Simulation summary

At the PBEsol level, the B–vacancy pair moving on the Si sublattice in 4H-SiC (path: the lowest for long-range travel within one plane, charge -2) (remark: a rival form or path lies close; the pair may not be bound; the supercell may bias an open shell's anisotropy; not checked against measurements) shows a lowest eigenvalue of the saddle-point elastic dipole tensor relative to the orientation-averaged ground state (positive for lattice expansion) of -11.1 eV, an intermediate principal value of the saddle-point elastic dipole tensor relative to the orientation-averaged ground state (positive = expansive) of -0.5 eV and a largest principal value of the saddle-point elastic dipole tensor relative to the orientationally averaged ground-state dipole tensor (positive for lattice expansion) of 9.1 eV.
According to TASK on r2SCAN geometries, Fd-3m Si_(1−x)Sb_x with x = 1.85% (9.2×10²⁰ substitutional Sb atoms per cm³) (periodic charge-neutral doping, pristine r2SCAN lattice constants, SOC not included) (remark: not checked against measurements) has a Fermi level position above the CBM of 0.269 eV.
According to r2SCAN-D4//ωB97X-D3(BJ), the gas-phase dissociative ionization e⁻ + SiH3(OMe) → SiH3 + OCH3⁺ (rearranged) + 2 e⁻ (remark: not checked against measurements) has a thermochemical reaction threshold ΔE(0 K) of 11.78 eV.
At the HISS level, Zn on La's site in hexagonal La2O3 (P-3m1) (net spin 1 μB at charge -2 and 0 μB at charge -3) (remark: one charge is never the lowest (negative U); the host also self-traps holes; such values missed their lab check) shows a vertical emission energy for radiative hole capture at charge state -3 of 3.27 eV.
According to transition-state theory on HSE06-D3(BJ)//r2SCAN+rVV10, the reaction Si-H* + Ru(chd)(CO)3 → Si-Ru(CO)3(chd·H)* (Ru(chd)(CO)3 = tricarbonyl(1,3-cyclohexadiene)ruthenium) on Si(100) (2×1) reconstructed surface with every dimer atom capped by one H (10 Pa gas pressure, 1.18 nm² cell) (remark: r2SCAN+rVV10 missed its lab check on sticking probabilities; the saddle may be that of another motion; with estimated vibrations) has an Arrhenius Ea of the reaction from the adsorbed state at 250 °C of 1.19 eV, a common logarithm of the forward reaction rate coefficient (per second, from the adsorbed state) at 250 °C of 2.0, a log10 of the backward rate constant (s⁻¹) at 250 °C of 2.6 and a log10 of the forward rate per site in s⁻¹ at 250 °C, ignoring the reverse reaction of -6.8.
At the LDA level, tetragonal (P42/nmc) HfO2 with La on 6.25% of the cation sites, Y on 6.25% of the cation sites and compensating vacancies on 3.12% of the O sites (stress-free, one quasi-random Hf28La2Y2O62 cell) (remark: the same calculation in r2SCAN+rVV10 missed its lab check; the tetragonal cell is distorted, and is tetragonal only on average) shows a tr(ε^S)/3 (static, relative) of 34.9, a lowest principal static dielectric constant at constant strain of 22.6, a second-largest principal static permittivity at constant strain of 34.4 and a maximum principal static dielectric constant, strain-clamped of 47.6.
At the B3LYP-D4/C-PCM level, the first transition state in the aqueous cleavage of the Si-C bond of Si(OH)3-CH2SiH3 (a cluster model of SiC or SiCO) by HF2⁻ (2 further explicit waters, etchant at 1 mol/L, associative path; at this point: Si-F forms) shows a r(Si–C_leaving) of 1.857 Å, an imaginary frequency (absolute value) of 148 1/cm, a bond-forming Si–F distance of 2.263 Å and an angle of the bond being formed to the leaving-group bond of 84 deg.
According to PBEsol on HSE06 geometries, Al incorporated on the Hf sublattice paired with a vacancy on the O sublattice (Al_Hf–V_O) in baddeleyite-type HfO2 (charge 0, spin 1/2, on the O site with 3 Hf at a mean 2.08 Å, about C1 symmetry, nucleus: O with 3 Hf at 2.06 to 2.10 Å, 2.1 Å from the atom with the most spin) has an isotropic hyperfine interaction with the oxygen-17 nucleus of -6.24 MHz, an anisotropic part b of the ¹⁷O hyperfine interaction (A∥ = a_iso + 2b) of -2.89 MHz, a nuclear quadrupole coupling constant of ¹⁷O of -1.16 MHz and a spin density integrated over the atom's Voronoi cell of 0.051 electrons.
According to r2SCAN, a free-standing 0.61 nm thick (111) film of CoSi2 (Fm-3m) (6 atomic layers, both faces Si-terminated and cut 0.77 Å above the next Co layer, with 8.2 F atoms/nm² adsorbed in an ordered layer on the top face) has a relaxed interlayer spacing d_1,2 (layers numbered from the top) of 0.653 Å, a relaxed interlayer spacing d_2,3 (layers numbered from the top) of 0.572 Å and a relaxed interlayer spacing d_3,4 (layers numbered from the top) of 1.672 Å.
At the r2SCAN with semicore states level, a Zn atom (bonded to 4 O at 1.96 to 2.03 Å) in a-InGaZnO (In:Ga:Zn = 1:1:2) (undefected host, quenched structure no. 5) (remark: such values missed their lab check; a learned potential made the glass) shows a ⁶⁷Zn NQCC (C_Q) of 19.5 MHz.
According to HSE06-D3(BJ)//r2SCAN+rVV10, the reaction O-H* + TiBr4 → O-TiBr3* + HBr (first ligand exchange) on α-cristobalite SiO2(101) slab with 4.9 single Si–OH groups per square nanometer of surface (periodic cell with a 1.63 nm² cross section) has a theoretical energy gap of the unreacted thin slab including surface states of 7.75 eV, an E_HOMO − E_vac of the slab before the reaction step of -9.19 eV, an energy of the slab's lowest unoccupied state relative to the vacuum level before reaction of -1.44 eV, a theoretical thin-slab band gap with surface states for the product surface after any gaseous product has desorbed of 4.42 eV, an energy of the slab's highest occupied state with respect to vacuum after reaction and desorption of any gaseous byproduct of -8.35 eV and a position of the reacted slab's lowest empty electronic state relative to E_vac after release of any product gas of -3.93 eV.
According to HSE06 ΔSCF on r2SCAN geometries, an In atom (neighbours O at 2.13, 2.14, 2.16, 2.21, 2.22 and 2.38 Å; nearest metal Zn at 3.02 Å) in a-In-Zn-O (cation ratio In:Zn = 1:3) (undefected host, quenched structure no. 2) (remark: not checked against measurements; a learned potential made the glass) has a XPS chemical shift ΔEb of the In 3d level relative to its mean in the defect-free film of -0.19 eV.
According to HSE06, Mg at an interstitial site (Mg_i) in α-Al2O3 (R-3c, rhombohedral) (remark: a lower state may be missing; a charge may not be stable; this method missed its lab check on levels) has a ZPL (h⁺ capture at q = +1) of 7.70 eV, a relaxation energy E_rel (hole capture, initial charge +1) of 2.56 eV, an average vibrational quantum for hole capture by a center of charge +1 of 67 meV, a lower bound on the HR factor for hole capture at charge +1 of 38.1, a classical barrier height Eb for nonradiative h⁺ capture at q = +1 of 2.59 eV and a vertical emission energy for radiative hole capture by the +1 state of 5.14 eV.
According to RPBE on r2SCAN+rVV10 geometries, Pb adatom on free-standing 1H-MoS2 monolayer with a θ = 21.8° 5-7 tilt GB featuring S-S bonds (remark: not checked against measurements) has an energy barrier for passing through the monolayer from the landing site of 3.38 eV.
At the RPBE level, a single Rh adatom at an A-type step on Rh(111) with Al in every other edge site (remark: the same calculation in r2SCAN+rVV10 missed its lab check on metal adatoms; the added element's arrangement is assumed) shows an E_ads(step foot) relative to the gas-phase atom (negative = exothermic) of -4.850 eV.
At the HSE06-D3(BJ) on r2SCAN+rVV10 geometries level, a bilayer of α-In2Se3 (fourfold side up) on α-In2Se3 (fourfold side down) in AbBcA AcBbA stacking (at -4% biaxial strain, sites lettered from the bottom, anions in capitals) (remark: not checked against measurements; a layer's own planes slip at some shifts, so it may keep its form only by symmetry; sensitive to the layer spacing, which this method didn't relax) shows a ΔE vs. AbBcA BaCcB stacking of 135.90 meV per unit cell.
According to RPBE on rescaled r2SCAN geometries, one nitrogen atom captured by a single vacancy in Cu (Fm-3m, cubic) (equilibrium vacancies, 1 bar NH3 + 1 bar H2, compound formation excluded) (remark: not checked against measurements) has a log₁₀ ceq (dissolved N atoms per host atom, T = 100 °C) of -45.3, a log₁₀ ceq (dissolved N atoms per host atom, T = 400 °C) of -24.1 and a log₁₀ ceq (dissolved N atoms per host atom, T = 800 °C) of -14.1.
At the ωB97M(2)//PBE0-D3(BJ) level, the gas-phase reaction Al(CH3CH(CH2)CH3)2(hfac) → AlH(CH3CH(CH2)CH3)(hfac) + CH3C(CH2)CH3 (hfac: hexafluoroacetylacetonate) (remark: the same calculation in ωB97M-V missed its lab check on main-group barriers) shows a transition-state enthalpy relative to reactants at 298 K, one step of 190.8 kJ/mol.
According to HSE06, nitrogen substituting for oxygen in amorphous indium zinc oxide with In:Zn = 5:1 (relative to half a molecule each of N2 and O2, electron chemical potential at the CBM, O site originally bonded to In at 2.06, 2.13 and 2.24 Å) (remark: a learned potential made the glass; not checked against measurements, and a related check on crystals missed; one site in one model; includes a lasting rearrangement of the glass) has a formation energy in charge state +1 of 4.18 eV.
According to PBEsol, wurtzite GaN containing 50 at.% scandium relative to total cations ((0001) film, εxx = εyy = -1%, single SQS cell (Ga24Sc24N48)) (remark: the same calculation in r2SCAN+rVV10 missed its lab check) has an ε∞ perpendicular to c of 6.35 and an εzz^∞ (z ∥ c) of 6.65.
At the PBEsol level, Mn on Mo's site next to a vacancy of Mo in Mo (Im-3m) (in the lowest form on its migration path) shows a local magnetic moment on the solute atom of 2.0 μ_B and a defect-induced change in total magnetic moment of 1.8 μ_B.
According to DLPNO-CCSD(T)/CBS//B3LYP-D4 plus ωB97M-V/SMD solvation with no outer waters and a literature proton hydration energy, the aqueous equilibrium [MoO2(C3H2O4)(OH)(H2O)]⁻ ⇌ [MoO3(C3H2O4)(H2O)]²⁻ + H⁺ (ligand, in any protonation state: malonate) (remark: the same calculation in ωB97M-V/SMD missed its lab check; the method's mean absolute error on like measurements is 4.4 log units) has a pKa value at 25 °C of 6.8.
According to PBEsol, perovskite SrHfO3 with 2 substitutional Ga_Hf and 1 V_O in 8 formula units (lowest arrangement found, stress-free, space group Amm2) (remark: not checked against measurements; its symmetry isn't settled) has an ω_min of the optical phonons at Γ (39-atom cell, nonanalytic term excluded) of 12 1/cm and a highest zone-centre optical phonon frequency in the 39-atom cell without LO-TO splitting of 822 1/cm.
At the r2SCAN level, an O atom (bonded to 1 In, 1 Ga and 1 Zn; 2.98 Å from the defect) at an O vacancy holding one H (charge -1; as H on metal; the missing O was bonded to 2 In, 1 Ga and 1 Zn; nearest metals Zn at 1.9 Å, Ga at 2.0 Å, In at 2.6 Å, In at 2.8 Å and Ga at 3.2 Å) in low-density a-InGaZnO4 model with ρ = 5.53 g·cm⁻³ (remark: such values missed their lab check; a learned potential made the glass; metals trap two of the electrons, and in HSE06 such forms are almost never as stable as charge +1) shows a ¹⁷O C_Q of 5.51 MHz and an EFG asymmetry parameter η of 0.35.